Simulation summary

formula & system & functional & remark & energy of reaction between the separated reactants and the separated products [eV] & desorption energy of the volatile product [eV] \\
\hline
fluorinated bixbyite In2O3(111), with 3.4 F per nm² & ligand transfer F* + Sn(acac)2 → acac* + SnF(acac), which hands acac to a top In atom (originally bonded to 3 O and 3 F), 1.78 nm² cell & rev-vdW-DF2//r2SCAN+rVV10 & not checked against measurements; the product has a lower form & 0.02 & 1.41 \\